Calculated properties

[RPA@r2SCAN] Nb2TaV2Al in #12: energy of mixing from Nb2V3Al and Nb2Ta3Al in the R-3m structure = -3.811 meV/atom